First-principles data

- rhombohedral bismuth ferrite (space group R3c, #161), +2% isotropic strain within the (11$\bar{2}$0) plane: mTASK highest spin moment of any atom 4.184 μ_B [experimental value: unstrained BiFeO3 (perovskite, R3c): ordered moment = 3.7 μB (for Fe, neutron diffraction)]